1. Mg2CeCu9 (P63/mmc), -3% biaxial strain in the (11-20) plane: LDA volume per atom 13.2 Å3/atom
2. TaWS₃Te (P3m1): LDA near-Fermi-level density of states (DOS, window half-width ≈ 0.2 eV) 0.418 states/eV per atom
3. WNi (P4/mmm): PBEsol minimum optical phonon frequency ω_min at the Γ point (imaginary modes negative) 174.3 cm^-1
4. ordered Ge₀.₉Si₀.₁ (I4̄m2), +0.75% [100]/[001] shear strain: PET-OMAD-S (machine-learned potential) minimum optical phonon frequency ω_min at the Γ point (imaginary modes negative) 60.27 cm^-1
5. Li₁₆Sb₂N₈O (R3̄), 6 GPa: PBE+D3 calculated lowest direct bandgap 2.916 eV
6. CrTiNbN₃ (P3m1), (0001) in-plane biaxial strain of -2%: PBE spin polarization around the Fermi energy -2.76 %, largest atomic spin magnetic moment 2.342 μB, average in-plane stress (tensile positive) -10.04 GPa
7. CaMgGe (F4̄3m), (111) in-plane biaxial strain of -3%: r2SCAN volume per atom 24.9 Å3/atom
8. ordered Sn₀.₂Si₀.₈C (I4̄m2), (001) in-plane biaxial strain of +1.5%: PBE minimum optical phonon frequency ω_min at the Γ point (imaginary modes negative) 142.0 cm^-1
9. ordered Sc₀.₇₅Al₀.₂₅N (Pm3̄m): SevenNet-0 (machine-learned potential) Voigt–Reuss–Hill shear modulus 121.8 GPa, isotropic Young's modulus in the Voigt–Reuss–Hill (VRH) scheme 307.3 GPa, elastic modulus C11 379.3 GPa, elastic modulus C12 132.3 GPa, elastic modulus C44 120.7 GPa
10. Mg₂GeSiN₄ (I4̄), 2.5 GPa: HSE06@PBE calculated bandgap 4.82 eV
11. RbAlSiO4 (P63), -3% uniaxial strain along [11-20]: PET-OMAD-S+D3(BJ) (machine-learned potential) volume per atom 14.5 Å3/atom
12. InGa₂Al₂Sb₅ (Imm2), 6 GPa: SCAN calculated lowest direct bandgap 0.696 eV